Simulation summary

Calculations on Hf<sub>5</sub>ZnIn<sub>4</sub> (space group P4/mmm) with DFT-r2SCAN yield a states at the Fermi level per eV per atom of its element (Hf 5d) of 0.91, a states at the Fermi level per eV per atom of its element (Zn 3d) of 0.023, a states at the Fermi level per eV per atom of its element (In 5s) of 0.020 and a states at the Fermi level per eV per atom of its element (In 5p) of 0.18.
With DFT-r2SCAN, we obtain for La3Ir2Ga3 (space group C2/m) a states at the Fermi level per eV per atom of its element (La 5d) of 0.38, a states at the Fermi level per eV per atom of its element (La 4f) of 0.070, a states at the Fermi level per eV per atom of its element (Ir 5d) of 0.22, a states at the Fermi level per eV per atom of its element (Ga 4s) of 0.027 and a states at the Fermi level per eV per atom of its element (Ga 4p) of 0.39.
Calculations on Ba<sub>2</sub>NiZn<sub>4</sub> (space group I4/mmm) with DFT-r2SCAN yield a states at the Fermi level per eV per atom of its element (Ba 5d) of 1.29, a states at the Fermi level per eV per atom of its element (Ni 3d) of 0.45 and a states at the Fermi level per eV per atom of its element (Zn 3d) of 0.005.
Calculations on Sc<sub>3</sub>Bi (space group I4/mmm) with DFT-r2SCAN yield a states at the Fermi level per eV per atom of its element (Sc 3d) of 0.59, a states at the Fermi level per eV per atom of its element (Bi 6s) of 0.005 and a states at the Fermi level per eV per atom of its element (Bi 6p) of 0.092.
With DFT-r2SCAN, we obtain for Sr3AlTi2O9 (space group P-3m1) a states at the Fermi level per eV per atom of its element (Sr 4d) of 0.027, a states at the Fermi level per eV per atom of its element (Al 3p) of 0.004, a states at the Fermi level per eV per atom of its element (Ti 3d) of 0.005 and a states at the Fermi level per eV per atom of its element (O 2p) of 0.46.
Calculations on Zr<sub>2</sub>TiC<sub>2</sub> (space group C2/m) with DFT-r2SCAN yield a states at the Fermi level per eV per atom of its element (Zr 4d) of 0.40, a states at the Fermi level per eV per atom of its element (Ti 3d) of 0.68 and a states at the Fermi level per eV per atom of its element (C 2p) of 0.083.
Calculations on LaMg<sub>15</sub> (space group P-6m2) with DFT-r2SCAN yield a states at the Fermi level per eV per atom of its element (La 5d) of 1.58 and a states at the Fermi level per eV per atom of its element (La 4f) of 0.074.
Calculations on CaIrBi2 (space group P4/nmm) with r²SCAN+rVV10 yield a states at the Fermi level per eV per atom of its element (Ca 3d) of 0.27, a states at the Fermi level per eV per atom of its element (Ir 5d) of 0.60, a states at the Fermi level per eV per atom of its element (Bi 6s) of 0.026 and a states at the Fermi level per eV per atom of its element (Bi 6p) of 0.39.
With DFT-r2SCAN, we obtain for CaTa<sub>4</sub>S<sub>8</sub> (space group P6<sub>3</sub>/mmc) a states at the Fermi level per eV per atom of its element (Ca 3d) of 0.077, a states at the Fermi level per eV per atom of its element (Ta 5d) of 0.68 and a states at the Fermi level per eV per atom of its element (S 3p) of 0.079.
With DFT-r2SCAN, we obtain for Tb<sub>2</sub>Co<sub>3</sub>Ga<sub>9</sub> (space group Cmcm) a states at the Fermi level per eV per atom of its element (Tb 5d) of 0.48, a states at the Fermi level per eV per atom of its element (Co 3d) of 0.75, a states at the Fermi level per eV per atom of its element (Ga 4s) of 0.022 and a states at the Fermi level per eV per atom of its element (Ga 4p) of 0.16.
Calculations on ScFePt<sub>2</sub> (space group P4/mmm) with DFT-r2SCAN yield a states at the Fermi level per eV per atom of its element (Sc 3d) of 0.25, a states at the Fermi level per eV per atom of its element (Fe 3d) of 0.48 and a states at the Fermi level per eV per atom of its element (Pt 5d) of 0.18.
With DFT-r2SCAN, we obtain for Ba2In3Al5 (space group P-4m2) a states at the Fermi level per eV per atom of its element (Ba 5d) of 0.19, a states at the Fermi level per eV per atom of its element (In 5s) of 0.039, a states at the Fermi level per eV per atom of its element (In 5p) of 0.17 and a states at the Fermi level per eV per atom of its element (Al 3p) of 0.17.
Calculations on Y<sub>6</sub>BiSb<sub>3</sub>Te<sub>2</sub> (space group C2/m) with r²SCAN+rVV10 yield a states at the Fermi level per eV per atom of its element (Y 4d) of 0.52, a states at the Fermi level per eV per atom of its element (Bi 6s) of 0.003, a states at the Fermi level per eV per atom of its element (Bi 6p) of 0.090, a states at the Fermi level per eV per atom of its element (Sb 5s) of 0.003, a states at the Fermi level per eV per atom of its element (Sb 5p) of 0.075 and a states at the Fermi level per eV per atom of its element (Te 5s) of 0.003.
Calculations on Ba<sub>2</sub>Ag<sub>3</sub>Zn<sub>4</sub>Ga (space group P-4m2) with DFT-r2SCAN yield a states at the Fermi level per eV per atom of its element (Ba 5d) of 0.83, a states at the Fermi level per eV per atom of its element (Ag 4d) of 0.038, a states at the Fermi level per eV per atom of its element (Zn 3d) of 0.006, a states at the Fermi level per eV per atom of its element (Ga 4s) of 0.040 and a states at the Fermi level per eV per atom of its element (Ga 4p) of 0.76.
With DFT-r2SCAN, we obtain for Ni<sub>2</sub>NbSn (space group Fm-3m) a states at the Fermi level per eV per atom of its element (Ni 3d) of 0.38, a states at the Fermi level per eV per atom of its element (Nb 4d) of 0.99, a states at the Fermi level per eV per atom of its element (Sn 5s) of 0.010 and a states at the Fermi level per eV per atom of its element (Sn 5p) of 0.17.
Calculations on IrNb<sub>3</sub>S<sub>6</sub> (space group P6<sub>3</sub>22) with DFT-r2SCAN yield a states at the Fermi level per eV per atom of its element (Ir 5d) of 0.50, a states at the Fermi level per eV per atom of its element (Nb 4d) of 0.38 and a states at the Fermi level per eV per atom of its element (S 3p) of 0.095.
With DFT-r2SCAN, we obtain for CrU2N3 (space group Immm) a states at the Fermi level per eV per atom of its element (Cr 3d) of 0.72, a states at the Fermi level per eV per atom of its element (U 6d) of 0.13, a states at the Fermi level per eV per atom of its element (U 5f) of 1.46 and a states at the Fermi level per eV per atom of its element (N 2p) of 0.065.
With DFT-r2SCAN, we obtain for CaAuZn<sub>2</sub> (space group Cmcm) a states at the Fermi level per eV per atom of its element (Ca 3d) of 0.60, a states at the Fermi level per eV per atom of its element (Au 5d) of 0.057 and a states at the Fermi level per eV per atom of its element (Zn 3d) of 0.006.
Calculations on L12 TmAl<sub>3</sub> with DFT-r2SCAN yield a states at the Fermi level per eV per atom of its element (Tm 5d) of 0.42 and a states at the Fermi level per eV per atom of its element (Al 3p) of 0.17.
Calculations on ordered Ba<sub>0.5</sub>Ca<sub>0.5</sub>Si (space group Amm2) with DFT-r2SCAN yield a states at the Fermi level per eV per atom of its element (Ba 5d) of 0.47, a states at the Fermi level per eV per atom of its element (Ca 3d) of 0.25 and a states at the Fermi level per eV per atom of its element (Si 3p) of 0.16.
Calculations on MnCo2AuN (space group P4/mmm) with DFT-r2SCAN yield a states at the Fermi level per eV per atom of its element (Mn 3d) of 0.26, a states at the Fermi level per eV per atom of its element (Co 3d) of 0.78, a states at the Fermi level per eV per atom of its element (Au 5d) of 0.082 and a states at the Fermi level per eV per atom of its element (N 2p) of 0.23.
With DFT-r2SCAN, we obtain for Sc<sub>2</sub>PdZn<sub>3</sub> (space group Fmmm) a states at the Fermi level per eV per atom of its element (Sc 3d) of 0.78, a states at the Fermi level per eV per atom of its element (Pd 4d) of 0.13 and a states at the Fermi level per eV per atom of its element (Zn 3d) of 0.009.
Calculations on Sc<sub>5</sub>Zr<sub>5</sub>As<sub>6</sub> (space group Amm2) with DFT-r2SCAN yield a states at the Fermi level per eV per atom of its element (Sc 3d) of 0.56, a states at the Fermi level per eV per atom of its element (Zr 4d) of 0.69, a states at the Fermi level per eV per atom of its element (As 4s) of 0.007 and a states at the Fermi level per eV per atom of its element (As 4p) of 0.065.
Calculations on MnNi<sub>14</sub>Sb (space group P4/mmm) with DFT-r2SCAN yield a states at the Fermi level per eV per atom of its element (Mn 3d) of 0.30, a states at the Fermi level per eV per atom of its element (Ni 3d) of 1.21, a states at the Fermi level per eV per atom of its element (Sb 5s) of 0.064 and a states at the Fermi level per eV per atom of its element (Sb 5p) of 0.22.
With DFT-r2SCAN, we obtain for Y<sub>4</sub>ScRh<sub>5</sub> (space group P4/mmm) a states at the Fermi level per eV per atom of its element (Y 4d) of 0.29, a states at the Fermi level per eV per atom of its element (Sc 3d) of 0.30 and a states at the Fermi level per eV per atom of its element (Rh 4d) of 0.38.
With r²SCAN+U, we obtain for LaMnO<sub>3</sub> (space group C2/c) a states at the Fermi level per eV per atom of its element (La 5d) of 0.003, a states at the Fermi level per eV per atom of its element (La 4f) of 0.003, a states at the Fermi level per eV per atom of its element (Mn 3d) of 0.13 and a states at the Fermi level per eV per atom of its element (O 2p) of 0.037.
Calculations on Mg<sub>16</sub>TaAl<sub>12</sub> (space group I-43m) with DFT-r2SCAN yield a states at the Fermi level per eV per atom of its element (Ta 5d) of 1.91 and a states at the Fermi level per eV per atom of its element (Al 3p) of 0.36.
Calculations on AcZn2AlSi (space group Imm2) with DFT-r2SCAN yield a states at the Fermi level per eV per atom of its element (Ac 6d) of 0.33, a states at the Fermi level per eV per atom of its element (Ac 5f) of 0.12, a states at the Fermi level per eV per atom of its element (Zn 3d) of 0.008, a states at the Fermi level per eV per atom of its element (Al 3p) of 0.17 and a states at the Fermi level per eV per atom of its element (Si 3p) of 0.22.
Calculations on La<sub>6</sub>Ru<sub>2</sub>Sn (space group C2/m) with DFT-r2SCAN yield a states at the Fermi level per eV per atom of its element (La 5d) of 0.76, a states at the Fermi level per eV per atom of its element (La 4f) of 0.092, a states at the Fermi level per eV per atom of its element (Ru 4d) of 0.35, a states at the Fermi level per eV per atom of its element (Sn 5s) of 0.022 and a states at the Fermi level per eV per atom of its element (Sn 5p) of 0.29.
With DFT-r2SCAN, we obtain for RhIr<sub>6</sub>Pt (space group P4/mmm) a states at the Fermi level per eV per atom of its element (Rh 4d) of 0.94, a states at the Fermi level per eV per atom of its element (Ir 5d) of 1.11 and a states at the Fermi level per eV per atom of its element (Pt 5d) of 0.74.
Calculations on Ca<sub>3</sub>AlSi<sub>3</sub> (space group C2/m) with DFT-r2SCAN yield a states at the Fermi level per eV per atom of its element (Ca 3d) of 0.29, a states at the Fermi level per eV per atom of its element (Al 3p) of 0.14 and a states at the Fermi level per eV per atom of its element (Si 3p) of 0.15.
With DFT-r2SCAN, we obtain for La<sub>3</sub>Au<sub>4</sub>In<sub>4</sub> (space group Immm) a states at the Fermi level per eV per atom of its element (La 5d) of 1.11, a states at the Fermi level per eV per atom of its element (La 4f) of 0.13, a states at the Fermi level per eV per atom of its element (Au 5d) of 0.070, a states at the Fermi level per eV per atom of its element (In 5s) of 0.041 and a states at the Fermi level per eV per atom of its element (In 5p) of 0.46.